DFT (LDA) run on gray As (space group R-3m) finished: wavenumber of the lowest-lying optical phonon at the Brillouin zone centre (negative if imaginary) = 164.3 1/cm